Zr3Bi (space group P4/mmm) was studied in r²SCAN, where its density of states at the Fermi level equals 0.96 per eV per atom.
Within HSE06, CrZrSe3 (space group R-3) is found to have a computed E_gap of 0.0 eV.
Sm3Si6N11 (space group P4bm) was studied in HSE06 (remark: 4f levels left out), where its computed E_gap equals 4.2 eV.
Within r²SCAN, NbMnB3 (space group Cmcm) is found to have a bulk elastic modulus of 258 GPa.
LiGaSeS (space group Cc) was studied in r²SCAN, where its unsigned quadrupole coupling constant (QCC) of Ga equals 2.38 MHz, its highest nuclear quadrupole resonance frequency of gallium equals 1.26 MHz, its electric field gradient (EFG) Vzz at selenium nuclei equals -24.6 ×10²¹ V/m², its EFG asymmetry parameter η at the Se site equals 0.76, its electric field gradient (EFG) Vzz at sulfur nuclei equals -10.4 ×10²¹ V/m² and its EFG asymmetry parameter η at the S site equals 0.92.
Within r²SCAN, LaMg2Ga4 (space group Immm) is found to have an electric field gradient (EFG) Vzz at lanthanum nuclei of -4.64 ×10²¹ V/m², an EFG asymmetry parameter η at the La site of 0.89, an unsigned quadrupole coupling constant (QCC) of La of 23.1 MHz, a highest nuclear quadrupole resonance frequency of lanthanum of 4.53 MHz, an electric field gradient (EFG) Vzz at magnesium nuclei of -1.47 ×10²¹ V/m² and an EFG asymmetry parameter η at the Mg site of 0.32.
Mg2NiAg (space group P4/mmm) was studied in r²SCAN, where its 400–700 nm absorption cross section per volume of a sphere in water in the small-particle limit equals 17 μm²/μm³ and its 700–1350 nm absorption cross section per volume of a sphere in water in the small-particle limit equals 4.3 μm²/μm³.
La3Mg5Ag2 (space group P4/mbm) was studied in r²SCAN, where its per-atom electron population of the occupied La(5d) states equals 2.7, its EF-referenced center of mass of the occupied La 5d partial DOS equals -1.14 eV, its per-atom electron population of the occupied La(4f) states equals 0.1, its EF-referenced center of mass of the occupied La 4f partial DOS equals -0.77 eV, its per-atom electron population of the occupied Ag(4d) states equals 9.8 and its EF-referenced center of mass of the occupied Ag 4d partial DOS equals -5.16 eV.
Within r2SCAN+U, CrMoF6 (space group R-3) is found to have an avg. Bader vol. (Cr) of 7.4 Å³, an avg. Bader vol. (Mo) of 12.7 Å³ and an avg. Bader vol. (F) of 13.8 Å³.
TiMnRuSn (space group I-4m2) was studied in r²SCAN, where its E_f equals -0.4 eV atom⁻¹.
Within r2SCAN with spin–orbit coupling, LiH2I (space group Cmcm) is found to have a spin splitting ΔEVB of 0.00 meV, a k-linear spin-splitting coefficient of the valence band of 0.00 eV Å, a spin-orbit-induced spin splitting in the conduction band of 0.00 meV and a spin-splitting coefficient α for conduction electrons of 0.00 eV Å.
K2TcBr2F4 (space group C2/m) was studied in r²SCAN, where its electric field gradient (EFG) Vzz at fluorine nuclei equals 11.2 ×10²¹ V/m² and its EFG asymmetry parameter η at the F site equals 0.14.
Within r²SCAN, Sr2(HF2)(PF6)F2 (space group P-1) is found to have a CBM effective mass of 0.63 mₑ.
Nd2MoO6 (space group I4_1/acd) was studied in r²SCAN, where its C11 equals 186 GPa, its C12 equals 61.0 GPa, its C13 equals 80.2 GPa, its C33 equals 215 GPa, its C44 equals 48.1 GPa and its C66 equals 42.1 GPa.
TiWTc (space group Cmcm) was studied in r²SCAN, where its 400–700 nm absorption cross section per volume of a sphere in water in the small-particle limit equals 7.7 μm²/μm³ and its 700–1350 nm absorption cross section per volume of a sphere in water in the small-particle limit equals 4.0 μm²/μm³.
Within r²SCAN, NaCa2OsO6 (space group P21/c) is found to have a free-carrier plasma frequency of 0.38 eV, a square root of the mean-square Fermi velocity of 0.77 ×10⁵ m/s, a ρ·λ of 286 ×10⁻¹⁶ Ω m², a plasma frequency along the direction where it is lowest of 0.32 eV, a ħω_p (max) of 0.44 eV and an electrical resistivity times electron mean free path (ρ·λ) for transport along the best axis of 214 ×10⁻¹⁶ Ω m².
Within r²SCAN, K2Cr3As3 (space group Amm2) is found to have an E_f of -0.5 eV atom⁻¹.
CaIrIn4 (space group Pmma) was studied in r²SCAN, where its E_f equals -0.5 eV atom⁻¹.
Within r²SCAN, Tl2EuP4O12 (space group I-4) is found to have an E above hull of 3 meV atom⁻¹, a cohesive energy per atom of 5.18 eV atom⁻¹, a density of 4.95 g/cm^3 and a SOC-corrected formation energy of -2.315 eV atom⁻¹.
Within r²SCAN, Mg2AlCr3S8 (space group R-3m) is found to have a CBM effective mass of 1.40 mₑ.
ordered CoAs0.5P0.5 (space group P2_1/m) was studied in r²SCAN, where its avg. Bader vol. (Co) equals 10.0 Å³, its avg. Bader vol. (As) equals 15.6 Å³ and its avg. Bader vol. (P) equals 13.7 Å³.
Within r2SCAN+U, CsK2Mn3(P2O7)2Cl (space group P2/c) is found to have a per-atom electron population of the occupied P(3p) states of 1.1, a P 3p-band center vs. VBM (occupied states) of -6.15 eV, a per-atom electron population of the occupied O(2p) states of 5.1, an O 2p-band center vs. VBM (occupied states) of -3.88 eV, a per-atom electron population of the occupied Cl(3p) states of 5.7 and a Cl 3p-band center vs. VBM (occupied states) of -1.83 eV.
Within r²SCAN, Ba2Pd6SbP (space group R-3m) is found to have a CIE L* of 75, an a* (CIELAB colour) of -3, a color parameter b* of 3 and a chroma (C*ab) of 5.
Within r2SCAN+U shifted to the HSE06 gap, Li3MnTaO6 (space group C2) is found to have a refractive index n (λ → ∞) of 2.08, an ε∞ of 4.31, a refractive index at 589 nm of 2.14, a Δn(λ → ∞) of 0.092, a birefringence value (Δn) at λ = 589 nm of 0.109 and an Abbe number of 21.